Calculated properties

0.25 ML O(hcp)/Ru(0001)-(2×2), Si atom (bonded to 2 Cl, and to O and Ru of the surface) of intact adsorbed SiCl2, surface coverage 0.99 nm⁻²; r²SCAN ΔSCF on r²SCAN+rVV10 geometries (remark: its lab check passed, but had no case like this; a bond of the surface opens); core-level Si 2p3/2 binding energy (from the Fermi level, calibrated to one measured line) 100.83 eV